Computed values

- Gd2W3O12 (gadolinium tungstate) (Pbcn, #60), recoil-free γ-ray resonance absorption by gadolinium-155: r2SCAN meta-GGA isomer shift against a source in SmPd3 (Gd) 0.54 mm/s, quadrupole coupling (Gd) 1.90 mm/s, field gradient Vzz (Gd) 4.31 ×10²¹ V/m², field gradient's asymmetry (Gd) 0.28
- GdB3O6 (C2/c), 155Gd Mössbauer spectrum: r2SCAN meta-GGA isomer shift against a source in SmPd3 (Gd) 0.62 mm/s, quadrupole coupling (Gd) -5.45 mm/s, field gradient Vzz (Gd) -12.4 ×10²¹ V/m², field gradient's asymmetry (Gd) 0.24
- GdBr3·6H2O (P2/c, #13), recoil-free γ-ray resonance absorption by gadolinium-155: r2SCAN+rVV10 isomer shift against a source in SmPd3 (Gd) 0.56 mm/s, quadrupole coupling (Gd) -5.18 mm/s, field gradient Vzz (Gd) -11.8 ×10²¹ V/m², field gradient's asymmetry (Gd) 0.62
- GdRbCl4 (P2/c, #13), recoil-free γ-ray resonance absorption by gadolinium-155: r2SCAN+rVV10 isomer shift against a source in SmPd3 (Gd) 0.53 mm/s, quadrupole coupling (Gd) 4.06 mm/s, field gradient Vzz (Gd) 9.23 ×10²¹ V/m², field gradient's asymmetry (Gd) 0.87
- GaCdGd (P-62m, #189), recoil-free γ-ray resonance absorption by gadolinium-155: r2SCAN meta-GGA isomer shift against a source in SmPd3 (Gd) 0.46 mm/s, field gradient's asymmetry (Gd) 0.78
- GdRaCl5 (C2/c, #15), recoil-free γ-ray resonance absorption by gadolinium-155: r2SCAN+rVV10 isomer shift against a source in SmPd3 (Gd) 0.61 mm/s, quadrupole coupling (Gd) 4.10 mm/s, field gradient Vzz (Gd) 9.32 ×10²¹ V/m², field gradient's asymmetry (Gd) 0.98
- ScGdH2Br4 (P-6m2, #187), recoil-free γ-ray resonance absorption by gadolinium-155: r2SCAN+rVV10 isomer shift against a source in SmPd3 (Gd) 0.56 mm/s, quadrupole coupling (Gd) 4.00 mm/s, field gradient Vzz (Gd) 9.08 ×10²¹ V/m², field gradient's asymmetry (Gd) 0.00
- Gd2O2(CO3) (gadolinium oxycarbonate) (Ama2, #40), recoil-free γ-ray resonance absorption by gadolinium-155: r2SCAN meta-GGA isomer shift against a source in SmPd3 (Gd) 0.56 mm/s, quadrupole coupling (Gd) -3.08 mm/s, field gradient Vzz (Gd) -7.00 ×10²¹ V/m², field gradient's asymmetry (Gd) 0.33
- GdMgZn2 (Fm-3m), 155Gd Mössbauer spectrum: r2SCAN meta-GGA isomer shift against a source in SmPd3 (Gd) 0.44 mm/s, quadrupole coupling (Gd) -0.29 mm/s, field gradient Vzz (Gd) -0.65 ×10²¹ V/m², field gradient's asymmetry (Gd) 0.00
- GaMgGd (P-62m, #189), recoil-free γ-ray resonance absorption by gadolinium-155: r2SCAN meta-GGA isomer shift against a source in SmPd3 (Gd) 0.40 mm/s, quadrupole coupling (Gd) 5.65 mm/s, field gradient Vzz (Gd) 12.8 ×10²¹ V/m²
- GdAsO3 (P21/c, #14), recoil-free γ-ray resonance absorption by gadolinium-155: r2SCAN meta-GGA isomer shift against a source in SmPd3 (Gd) 0.62 mm/s, quadrupole coupling (Gd) 4.31 mm/s, field gradient Vzz (Gd) 9.80 ×10²¹ V/m², field gradient's asymmetry (Gd) 0.72
- Gd2Si2O7 (gadolinium pyrosilicate) (P21/c, #14), recoil-free γ-ray resonance absorption by gadolinium-155: r2SCAN meta-GGA isomer shift against a source in SmPd3 (Gd) 0.52 mm/s, quadrupole coupling (Gd) 8.93 mm/s, field gradient Vzz (Gd) 20.3 ×10²¹ V/m², field gradient's asymmetry (Gd) 0.45